DFT results

| formula | case | method | remark | change in vacuum level on adsorption (after minus before) [eV] |
|---|---|---|---|---|
| (101) face of alpha-cristobalite SiO2 carrying 4.9 hydroxyls per square nanometre as single silanols | adsorbed product of the step O-Hf(C5H5)(NMe2)2* + H2 → O-HfH(C5H5)(NMe2)* + HNMe2 (earlier: HfCp(NMe2)3 binds at O-H and loses NMe2 as HNMe2), coverage 0.61 per nm² | r2SCAN on r2SCAN+rVV10 geometries | the product may have lower forms | -0.53 |